Computed values

formula & space group & theory & theoretical band-gap energy [eV] \\
\hline
AgCu$_2$F$_4$ & C2/c & r2SCAN+U & 0.6 \\
LaBe$_3$As$_3$ & Pnma & HSE & 0.0 \\
FrKTl2Cl8 & I-4 & HSE & 3.8 \\
Ba$_2$SnBi$_2$ & Immm & HSE & 0.0 \\